Simulation summary

We ran transition-state theory on rev-vdW-DF2//r²SCAN+rVV10 on the etch step Cl2(g) → Cl (on 1 O) + Cl (on 1 Ti) (Cl2 breaking its Cl-Cl bond) on bare anatase TiO2(101) surface (1.16 nm² slab cell) (remark: not checked against measurements) and found that its log10 of the rate per vacant site in s⁻¹ for barrier crossing from the gas phase, 1 Torr and 25 °C is -5.6, its log10 of the rate per vacant site in s⁻¹ for barrier crossing from the gas phase, 1 Torr and 250 °C is -2.2, its log10 of the rate per vacant site in s⁻¹ for barrier crossing from the gas phase, 1 Torr and 600 °C is -0.3, its log10 of the surface reaction rate constant in s⁻¹ at 25 °C, from the adsorbed state is -1.3, its log10 of the surface reaction rate constant in s⁻¹ at 250 °C, from the adsorbed state is 4.4 and its log10 of the surface reaction rate constant in s⁻¹ at 600 °C, from the adsorbed state is 7.4. We ran HSE06 (relaxed in HSE06) on Cl interstitial in amorphous In-Ga-Zn-O (In:Ga:Zn = 4:2:3) (at a site where it rests at charge -1 as a chloride ion, with Cl bonded to Zn at 2.25 Å, In at 2.73 Å, Zn at 2.74 Å, Fermi level at the conduction band minimum, against ½Cl2) (remark: a learned potential made the glass; not checked against measurements; one site in one model) and found that its defect formation energy, q = -1 is -0.31 eV.